First-principles data

Crystal & Case & Method & Remark & Result \\
\hline
elementary step CH$_{2}$CC* + * → CHCC* + H* on Mo(321) & - & r²SCAN+rVV10//rev-vdW-DF2 & not checked against measurements & reaction energy (each species adsorbed separately) -0.64 eV \\
m-hafnium oxide & Ni replacing Hf, charge 0, spin 1, about C1 symmetry, nucleus: O with 3 Hf at 2.03 to 2.16 Å, 4.5 Å from the atom with the most spin & HSE06 hybrid DFT & the ground state is unsure & isotropic ¹⁷O hyperfine coupling a -2.81 MHz; axial ¹⁷O hyperfine coupling b (A∥ = a + 2b) -2.85 MHz; quadrupole coupling eQVzz/h of ¹⁷O -1.04 MHz; field-gradient asymmetry η 0.69; net spin on the atom (in its Voronoi cell) 0.030 electrons; net s spin on the atom (in its PAW sphere) 0.001 electrons \\
conversion of Al(N(CH$_{3}$)$_{2}$)2* and ScCl$_{3}$* into Al(N(CH$_{3}$)$_{2}$)2Cl* and ScCl$_{2}$* on aluminum/scandium-terminated Al$_{3}$Sc(111) & - & optB88-vdW//rev-vdW-DF2 & the same calculation in rev-vdW-DF2 missed its lab check & activation barrier from the separately adsorbed reactants 0.90 eV \\
gaseous Ir(NMe2)⁻ & doublet, anion of: (dimethylamido)iridium & ωB97X-D3(BJ) & - & Ir-N distance 1.941 Å \\
an isolated pair of neutral Ne and Sn atoms & lowest electronic state found, relative to the separate atoms & scalar-relativistic ωB97M-V & not checked against measurements & interaction energy (0.2 Å apart) 9127.0 eV; interaction energy (0.25 Å apart) 5614.7 eV; interaction energy (0.3 Å apart) 3697.9 eV; interaction energy (0.35 Å apart) 2579.2 eV; interaction energy (0.4 Å apart) 1855.6 eV; interaction energy (0.45 Å apart) 1346.3 eV \\
4H-silicon carbide & F replacing C paired with the Si vacancy, 4H polytype, charge -2, spin 1/2, on the hexagonal site of Si and the quasi-cubic site of C, about C1 symmetry, nucleus: Si with 4 C at 1.83 to 1.92 Å, 1.83 Å from the atom with the most spin & HSE06 hybrid DFT & the isotropic part lacks core polarization & principal ²⁹Si hyperfine value (smallest in size) 30.1 MHz; principal ²⁹Si hyperfine value (middle in size) 31.0 MHz; principal ²⁹Si hyperfine value (largest in size) 33.3 MHz \\
gas-phase dissociative electron attachment e⁻ + ZrCpMe → ZrCp + CH3⁻ & - & CCSD(T)//ωB97X-D3(BJ) & not checked against measurements; a ground state's spin is unsure & thermochemical threshold energy at 0 K 3.10 eV \\
non-crystalline In–Ga–Zn oxide with [In]:[Ga]:[Zn] = 1:1:4 & H atom (neighbours Zn at 1.68 Å (which has 3 O), Zn at 1.70 Å (3 O); nearest O at 2.22 and 2.37 Å; H at 2.27 Å) at an O vacancy holding two H (charge +1; as two H on metals; the missing O was bonded to 1 In and 3 Zn; nearest metals Zn at 1.8 Å, Zn at 1.9 Å, Zn at 2.1 Å, In at 2.6 Å and Ga at 3.2 Å) & LAK on r²SCAN geometries & a learned potential made the glass; this form is never the stable one in HSE06 & isotropic ¹H hyperfine coupling 543 MHz; principal ¹H hyperfine value (smallest in size) 541 MHz; principal ¹H hyperfine value (middle in size) 544 MHz; principal ¹H hyperfine value (largest in size) 545 MHz \\
amorphous In-Zn oxide (In:Zn = 1:3) & In atom (bonded to 4 O; to 5 O without the defect; 2.16 Å from the defect) at an O vacancy holding two H (charge +2; as one H on metal and a hydroxyl; the missing O was bonded to 3 In and 1 Zn; nearest metals Zn at 2.1 Å, In at 2.1 Å, In at 2.2 Å, In at 2.7 Å and Zn at 2.8 Å) & HSE06 on r²SCAN geometries & such values missed their lab check, which had only other elements; a learned potential made the glass & quadrupole coupling C_Q of ¹¹⁵In -293 MHz \\
the intermediate in the aqueous cleavage of the Si-H bond of Si(SiH3)3-H (a cluster model of silicon) by water & 3 further explicit waters, in pure water, associative path; at this point: adduct & ωB97M-V/SMD//B3LYP-D4 & - & Si-H Wiberg bond order (bond to the leaving group) 0.70; intrinsic atomic orbital charge on the central Si 0.24 e; intrinsic atomic orbital charge on the leaving H -0.28 e; Si-O Wiberg bond order (new bond) 0.32 \\
gas-phase reaction TiCl3(OiPr) → TiCl3 + OiPr & - & PBE0-D3(BJ) & not checked against measurements & bond dissociation enthalpy at 298 K 388.1 kJ/mol; reaction entropy at 298 K and 1 bar 175 J/(mol K) \\
wurtzite AlN with 8.33% Zn and 8.33% Zr on the cation sublattice & (0001)-oriented film at -1% biaxial strain, single Al$_{40}$Zn$_{4}$Zr$_{4}$N$_{48}$ special quasirandom structure, monodomain & r²SCAN+rVV10 & - & clamped-ion piezoelectric constant e33 -0.59 C/m²; internal-strain part of the piezoelectric constant e33 2.15 C/m²; clamped-ion elastic constant C33 457 GPa \\